[MACE-MPA-0 (machine-learned potential)] Mg2GeO4 (P-3m1): elastic constant C44 = 57.27 GPa, Poisson's ratio (Voigt–Reuss–Hill average) = 0.275, longitudinal wave velocity of the polycrystalline aggregate = 6.908 km s⁻¹, vt (polycrystal) = 3.847 km s⁻¹, Debye characteristic temperature from elastic data = 566.9 K [experiment: Mg2GeO4 (olivine structure, Pnma): longitudinal speed of sound 7.31 km/s (polycrystal, bulk density 4.038 g/cm3), transverse speed of sound 4.16 km/s (polycrystal, bulk density 4.038 g/cm3)]
[PET-MAD-S 1.6 (machine-learned potential)] Nb3Al3C5 (P63/mmc): elastic constant C44 = 160.5 GPa, Poisson's ratio (Voigt–Reuss–Hill average) = 0.233, longitudinal wave velocity of the polycrystalline aggregate = 8.330 km s⁻¹, vt (polycrystal) = 4.914 km s⁻¹, Debye characteristic temperature from elastic data = 722.0 K
[r²SCAN] cinnabar-type CdTe: elastic constant C44 = 19.38 GPa, Poisson's ratio (Voigt–Reuss–Hill average) = 0.322, longitudinal wave velocity of the polycrystalline aggregate = 3.312 km s⁻¹, vt (polycrystal) = 1.696 km s⁻¹, Debye characteristic temperature from elastic data = 179.2 K [experiment: CdTe (F-43m): Debye temperature 160 K (calorimetric, limit T to 0 K); CdTe (zincblende, F-43m): Poisson's ratio 0.41, longitudinal speed of sound 3.4 km/s (300 K), transverse speed of sound 1.7 km/s (300 K)]
[GGA-PBE] GeSb (Fm-3m), on the lattice of SnSb: elastic constant C44 = 13.24 GPa, Poisson's ratio (Voigt–Reuss–Hill average) = 0.178, longitudinal wave velocity of the polycrystalline aggregate = 2.890 km s⁻¹, vt (polycrystal) = 1.810 km s⁻¹, Debye characteristic temperature from elastic data = 190.5 K
[MACE-MPA-0 (machine-learned potential)] ZrWN2 (P-3m1): elastic constant C44 = 115.0 GPa
[PET-OMat-S (machine-learned potential)] CuAu-I ordered InGaAs2 (P-4m2): elastic constant C44 = 37.33 GPa, Poisson's ratio (Voigt–Reuss–Hill average) = 0.265, Vickers hardness HV from an empirical formula = 4.368 GPa, longitudinal wave velocity of the polycrystalline aggregate = 4.167 km s⁻¹, vt (polycrystal) = 2.358 km s⁻¹, Debye characteristic temperature from elastic data = 261.3 K
[MACE-MPA-0 (machine-learned potential)] IrAl2 (P4/mmm): elastic constant C44 = 63.10 GPa
[GGA-PBE] ZrN (Fm-3m), on the lattice of TiN: elastic constant C44 = 127.1 GPa
[PET-OMat-S (machine-learned potential)] Ga2Al2N3P (P3m1): elastic constant C44 = 71.83 GPa
[MACE-MPA-0 (machine-learned potential)] YAlN2 (P4/mmm): elastic constant C44 = 111.6 GPa, Poisson's ratio (Voigt–Reuss–Hill average) = 0.229, longitudinal wave velocity of the polycrystalline aggregate = 8.082 km s⁻¹, vt (polycrystal) = 4.790 km s⁻¹, Debye characteristic temperature from elastic data = 684.2 K
[PET-OMat-S (machine-learned potential)] PtCuAl2 (P4mm): elastic constant C44 = 13.64 GPa, Poisson's ratio (Voigt–Reuss–Hill average) = 0.392, longitudinal wave velocity of the polycrystalline aggregate = 4.300 km s⁻¹, vt (polycrystal) = 1.810 km s⁻¹, Debye characteristic temperature from elastic data = 249.6 K
[PET-MAD-S 1.6 (machine-learned potential)] K2HgAs (P63/mmc): elastic constant C44 = 11.68 GPa
[PET-OMAD-S (machine-learned potential)] ZrNbCN (P4/mmm): elastic constant C44 = 121.1 GPa, Poisson's ratio (Voigt–Reuss–Hill average) = 0.256, longitudinal wave velocity of the polycrystalline aggregate = 7.758 km s⁻¹, vt (polycrystal) = 4.442 km s⁻¹, Debye characteristic temperature from elastic data = 651.0 K
[PET-OMAD-S (machine-learned potential)] Cd5PbSe6 (P-3m1): elastic constant C44 = 32.85 GPa
[PET-OMat-S (machine-learned potential)] Cu2CoAl (P3m1): elastic constant C44 = 60.58 GPa, Poisson's ratio (Voigt–Reuss–Hill average) = 0.318, longitudinal wave velocity of the polycrystalline aggregate = 5.392 km s⁻¹, vt (polycrystal) = 2.788 km s⁻¹, Debye characteristic temperature from elastic data = 403.1 K
[PET-OMAD-S (machine-learned potential)] Ta4WVC6 (P3m1): elastic constant C44 = 208.8 GPa